[r2SCAN] orthorhombic OsNiO4 (Cmmm, orthorhombic): ρ_calc = 8.51 g/cm³, E_compound − E_competing phases = -36 meV atom⁻¹, crystal binding energy relative to isolated atoms = 5.19 eV atom⁻¹, DOS(EF) = 0.29 per eV per atom
[r2SCAN] monoclinic InAg2Sr2 (C2/c, monoclinic): ρ_calc = 5.93 g/cm³, E_compound − E_competing phases = 1 meV atom⁻¹, crystal binding energy relative to isolated atoms = 2.74 eV atom⁻¹, DOS(EF) = 0.62 per eV per atom
[r2SCAN] rhombohedral Ni2LaSi (R-3m, rhombohedral): ρ_calc = 6.80 g/cm³, E_compound − E_competing phases = -13 meV atom⁻¹, crystal binding energy relative to isolated atoms = 5.14 eV atom⁻¹, DOS(EF) = 0.57 per eV per atom
[r2SCAN+rVV10] orthorhombic AgErSrSe3 (Cmcm, orthorhombic): ρ_calc = 6.67 g/cm³, E_compound − E_competing phases = 13 meV atom⁻¹
[PBEsol] monoclinic Zr8C4N3 (C2/m, monoclinic): ρ_calc = 6.90 g/cm³, E_compound − E_competing phases = 22 meV atom⁻¹, DOS(EF) = 0.26 per eV per atom
[r2SCAN] orthorhombic Zn2HgSe3 (Imm2, orthorhombic): ρ_calc = 6.36 g/cm³, E_compound − E_competing phases = 11 meV atom⁻¹, crystal binding energy relative to isolated atoms = 2.47 eV atom⁻¹
[r2SCAN] orthorhombic Ga2TcSc3 (Cmmm, orthorhombic): ρ_calc = 5.70 g/cm³, E_compound − E_competing phases = 1 meV atom⁻¹, crystal binding energy relative to isolated atoms = 4.59 eV atom⁻¹, DOS(EF) = 0.51 per eV per atom
[r2SCAN+rVV10] tetragonal Hg7Ag2Cs3 (I4/mmm, tetragonal): ρ_calc = 7.68 g/cm³, E_compound − E_competing phases = 114 meV atom⁻¹, crystal binding energy relative to isolated atoms = 1.27 eV atom⁻¹, DOS(EF) = 0.57 per eV per atom
[r2SCAN] hexagonal In6Ni5Nd7Ge3 (P-6, hexagonal): ρ_calc = 7.90 g/cm³, E_compound − E_competing phases = -13 meV atom⁻¹, DOS(EF) = 0.55 per eV per atom
[r2SCAN] cubic OsTcNb2 (Fm-3m, cubic): ρ_calc = 12.31 g/cm³, E_compound − E_competing phases = 4 meV atom⁻¹, crystal binding energy relative to isolated atoms = 7.15 eV atom⁻¹, DOS(EF) = 0.71 per eV per atom
[r2SCAN+U] FeO (I4/mmm): ρ_calc = 5.75 g/cm³, E_compound − E_competing phases = 28 meV atom⁻¹; vs measured: FeO (wustite, Fm-3m): density = 5.86 g/cm³
[r2SCAN+rVV10] orthorhombic GdAsTe (Pnma, orthorhombic): ρ_calc = 7.79 g/cm³, E_compound − E_competing phases = -75 meV atom⁻¹, crystal binding energy relative to isolated atoms = 4.67 eV atom⁻¹
[r2SCAN] monoclinic TaLaBa2O6 (C2/m, monoclinic): ρ_calc = 7.08 g/cm³, E_compound − E_competing phases = -33 meV atom⁻¹, crystal binding energy relative to isolated atoms = 6.66 eV atom⁻¹
[r2SCAN] orthorhombic AlLa3Ge (Fmmm, orthorhombic): ρ_calc = 5.99 g/cm³, E_compound − E_competing phases = 44 meV atom⁻¹, crystal binding energy relative to isolated atoms = 4.46 eV atom⁻¹, DOS(EF) = 0.55 per eV per atom
[r2SCAN] tetragonal CuZrGe2 (P4/nmm, tetragonal): ρ_calc = 7.56 g/cm³, E_compound − E_competing phases = -16 meV atom⁻¹, crystal binding energy relative to isolated atoms = 4.84 eV atom⁻¹, DOS(EF) = 0.40 per eV per atom
[r2SCAN] ScInO (R-3m): ρ_calc = 5.52 g/cm³, E_compound − E_competing phases = 102 meV atom⁻¹, crystal binding energy relative to isolated atoms = 5.31 eV atom⁻¹, DOS(EF) = 0.44 per eV per atom
[PBEsol] hexagonal Ga3Zr3C5 (P63/mmc, hexagonal): ρ_calc = 6.65 g/cm³, E_compound − E_competing phases = 239 meV atom⁻¹, DOS(EF) = 0.10 per eV per atom
[r2SCAN] HgSb2O6 (P-31m): ρ_calc = 7.50 g/cm³, crystal binding energy relative to isolated atoms = 3.79 eV atom⁻¹
[r2SCAN0] Mg7Sc16SbO32 (P-43m): ρ_calc = 3.77 g/cm³, E_compound − E_competing phases = 133 meV atom⁻¹
[r2SCAN] Dy6MoO12 (R-3): ρ_calc = 8.23 g/cm³, E_compound − E_competing phases = -1 meV atom⁻¹
[r2SCAN] chalcopyrite copper indium telluride: ρ_calc = 5.94 g/cm³, E_compound − E_competing phases = -34 meV atom⁻¹, crystal binding energy relative to isolated atoms = 3.07 eV atom⁻¹; vs measured: density = 6.1 g/cm³ (chalcopyrite), cohesive energy = 2.78 eV per atom (heat of atomization)
[r2SCAN] rhombohedral Nb4SnBa6O18 (R-3m, rhombohedral): ρ_calc = 6.39 g/cm³, E_compound − E_competing phases = -5 meV atom⁻¹, crystal binding energy relative to isolated atoms = 6.25 eV atom⁻¹
[r2SCAN] tetragonal SnPt2Sc2 (P4/mbm, tetragonal): ρ_calc = 10.46 g/cm³, crystal binding energy relative to isolated atoms = 5.69 eV atom⁻¹, DOS(EF) = 0.51 per eV per atom
[r2SCAN] Rb2CdGeSe4 (Fddd): ρ_calc = 4.14 g/cm³, E_compound − E_competing phases = 0 meV atom⁻¹, crystal binding energy relative to isolated atoms = 3.03 eV atom⁻¹